First-principles data

When a Zn atom (bonded to 5 O at 1.92 to 2.44 Å) in amorphous-phase InGaZnO4 (quenched, defect-free, sample ID 7) is calculated with HSE06 on r²SCAN geometries (remark: such values missed their lab check; a learned potential made the glass), the quadrupole coupling C_Q of ⁶⁷Zn is -28.7 MHz.